| Compound | Space group | System | Functional | Remark | Result |
|---|---|---|---|---|---|
| Pb2ZrHfO6 | #160 | +1.6% strain along the [0001] axis, no transverse cell relaxation | GLLB-SC | - | calculated minimum direct energy gap 5.373 eV |
| Ba2FeTaO6 | #123 | (001) plane strained biaxially by -3% | GGA-PBE | not the ground state | cell volume per atom 13.5 A^3/atom |
| WMo2Si6 | #21 | (001) plane strained biaxially by -4.5% | PET-MAD-S 1.6 (machine-learned potential) | - | cell volume per atom 12.4 A^3/atom |
| GeSi2O6 | C2 | +1.5% uniaxial strain along [001], other dimensions held | GGA-PBEsol | doubtful | hole conductivity effective mass (directional harmonic mean) 3.707 m_e |
| Ag3VO4 | P-1 | - | HSE | - | calculated minimum direct energy gap 2.461 eV |
| Mn5CoO8 | #12 | - | PBE+U | - | ΔH_f -1.82 eV/atom |
| GaBN2 | #156 | (0001) plane strained biaxially by +1.6% | MACE-MPA-0 (machine-learned potential) | - | strain energy per atom 6.148 meV atom⁻¹; mean in-plane stress σ_∥ (positive = tensile) 6.913 GPa |
| TiW | Cmmm | - | PET-OMAD-S (machine-learned potential) | - | min. optical phonon freq. at Γ (imag. as negative) 131.7 cm^-1 |
| InGa2AlSb4 | Cm | - | PET-OMAD-S (machine-learned potential) | - | elastic-constant Debye temperature T_D 225.7 K |
| RbKNb2O6 | #123 | uniaxially strained by -0.8% along [001] | GGA-PBEsol | doubtful | hole conductivity effective mass (directional harmonic mean) 1.412 m_e |
| ordered Sn0.5Ge0.25Si0.25 | #8 | - | MS2 | - | average DOS within approximately ±0.2 eV of the Fermi level 0.357 states/eV per atom; ⟨v_F⟩ 9.535 10⁵ m/s |
| Hf2SnGeO8 | #8 | - | LDA | - | electron band mass 0.46 m_e |
| NbIr3 | Pm-3m | - | GGA-PBEsol | - | K_0 346 GPa |
| ordered W0.5Mo0.5Te2 | #187 | - | rev-vdW-DF2 | - | electron band mass 0.46 m_e |
| BiSbSeTe2 | Cm | - | PBE+D3(BJ) | - | cell volume per atom 30.6 A^3/atom |
| Na4HgP2 | #166 | - | r²SCAN | - | calculated band gap E_g 1.25 eV |
| Te2MoO9 | #164 | at p = 6 GPa | GGA-PBE | doubtful: the gap is so narrow that the bands may be inverted | electron band mass 0.20 m_e |
| Hg6SSe2Te3 | #156 | - | PET-OMat-S (machine-learned potential) | without LO-TO splitting | ω_max(Γ) 229 cm^-1 |
| Au2CoIn | #156 | - | SevenNet-l3i5 (machine-learned potential) | - | elastic stiffness constant C44 15.57 GPa; ν_VRH 0.455; longitudinal wave velocity of the polycrystalline aggregate 3.218 km/s; polycrystalline transverse sound velocity 0.924 km/s; elastic-constant Debye temperature T_D 121.6 K |
| MnFeNi6 | #123 | (110) plane strained biaxially by -2.4% | GGA-PBE | - | net magnetization 1.25 μB/atom |
| Au2Ni2Pd2InGe | P3m1 | at 3 GPa | GGA-PBEsol | doubtful | average DOS within approximately ±0.4 eV of the Fermi level 0.765 states/eV per atom |
| KLaZr2O6 | #121 | (001) plane strained biaxially by -3.6% | r²SCAN | - | cell volume per atom 13.3 A^3/atom |
| GeSi2 | #15 | (001) plane strained biaxially by -2.4% | PET-OMAD-S (machine-learned potential) | - | cell volume per atom 20.0 A^3/atom |
| CaF2-type NiSi2 | - | uniaxially strained by -3% along [110] | r²SCAN | - | average DOS within approximately ±0.2 eV of the Fermi level 0.272 states/eV per atom; ⟨v_F⟩ 6.510 10⁵ m/s |
| AgCuAu2Sn2 | Cmcm | +2.4% biaxial strain in the (001) plane, other dimensions held | r²SCAN | - | average DOS within approximately ±0.4 eV of the Fermi level 0.327 states/eV per atom; mean in-plane stress σ_∥ (positive = tensile) 4.464 GPa |
| CuInIr4O8 | #216 | - | GGA-PBE | - | calculated band gap E_g 0.00 eV |
| NbW3CrN5 | #156 | (0001) plane strained biaxially by -0.5% | GGA-PBE | - | cell volume per atom 10.0 A^3/atom |
| Mo6SbSe8 | R-3 | - | r²SCAN | - | calculated band gap E_g 0.00 eV |
| Hf2ZrCAs | #160 | - | r²SCAN | - | average DOS within approximately ±0.2 eV of the Fermi level 0.470 states/eV per atom |
| Mo6Fe11C5 | C2/m | - | GGA-PBE | - | cell volume per atom 10.6 A^3/atom |
| MgSnN2 | #160 | - | PET-OMAD-S (machine-learned potential) | - | min. optical phonon freq. at Γ (imag. as negative) 122.2 cm^-1 |
| CoAg | #164 | - | MACE-MPA-0 (machine-learned potential) | - | G_H 44.26 GPa; VRH-averaged elastic modulus E 118.5 GPa; elastic stiffness constant C11 196.4 GPa; elastic stiffness constant C12 108.7 GPa; elastic stiffness constant C13 69.57 GPa; elastic stiffness constant C33 218.4 GPa |